DFT results

- the gas-phase ligand exchange Zr(CH3)F3 + Al(CH3)3 → Zr(CH3)2F2 + Al(CH3)2F: PW6B95-D3(BJ)//ωB97X-D3(BJ) (remark: not checked against measurements) enthalpy change from reactants to products at 298 K 25.1 kJ/mol